DFT results

| formula | system | functional | remark | Bader charge of the reacting As atom at the transition state [e] | Bader charge of the reacting Ga atom at the transition state [e] | Bader charge of the reacting H atom at the transition state [e] | Bader charge of the reacting C atom at the transition state [e] |
|---|---|---|---|---|---|---|---|
| otherwise bare In0.5Ga0.5As(110) | reaction CH3* + H* → CH4(g) (recombinative desorption) at two bonded surface atoms (Ga-CH3 and As-H), slab model with a 1.46 nm² lateral cell | r2SCAN+rVV10 | one random arrangement of the alloy | -0.58 | 0.85 | 0.00 | -0.39 |
| otherwise bare Al0.5Ga0.5As(110) | reaction CH3* + H* → CH4(g) (recombinative desorption) at two bonded surface atoms (Ga-CH3 and As-H), slab model with a 1.36 nm² lateral cell | r2SCAN+rVV10 | one random arrangement of the alloy | -0.57 | 0.87 | 0.00 | -0.39 |